crystal & system & theory & remark & log10 of the uptake rate on Mo(110) over that on bare Al2O3 (550 °C) \\
\hline
bare Mo(110) versus bare amorphous Al2O3 & initial uptake of MoCl5 after the inhibitor (dimethylamino)trimethylsilane (100 Pa; a full layer wherever it stays), precursor at 10 Pa & transition-state theory on r2SCAN+rVV10 (no better than guessing on published processes) & this method missed its lab check on sticking probabilities; first steps on ideal surfaces, not a film's selectivity; one patch of a glass that a learned potential made; this approach missed its lab check on selectivity; uptake on Mo(110) may be too high & 0.0 \\